{"compound": "IrAgBa2S4", "space_group": "C2/m, monoclinic", "system": "SL with (m, n) = (1, 1)", "method": "r²SCAN+rVV10", "density of states within about 0.4 eV of the Fermi level [states/eV per atom]": 0.750}
{"compound": "CoGe2", "space_group": "I4/mcm, tetragonal", "method": "MS2", "density of states within about 0.4 eV of the Fermi level [states/eV per atom]": 0.427}